Calculated properties

formula  space group  functional  result
C₁₁H₁₃CuNO₆  P2₁  r2SCAN+rVV10  K/G 2.21; longitudinal speed of sound 4.18 km/s; v_t 2.22 km/s; average elastic wave velocity v_m 2.48 km/s; T_D 352 K; κ_ph,min 1.1 W/mK
Cu₂ScY  P4/mmm  DFT-r2SCAN  minimum scandium–copper bond distance d_min 2.90 Å; minimum yttrium–copper bond distance d_min 2.90 Å